Calculated properties

compound  system  method  remark  IR intensity per cell from the dynamic dipole normal to the surface [km/mol]
α-cristobalite SiO2(101) with 4.9 single silanols per nm²  band of the bend of OH bonded to Si (the 2nd highest in wavenumber of 3 such; one mode per cell) at the reacting site after the step O-H* + SiMe2(NMe2)2 → O-SiMe(NMe2)2* + CH4, 1.6 nm² cell  rev-vdW-DF2  not checked against measurements; the product may have lower forms  5.8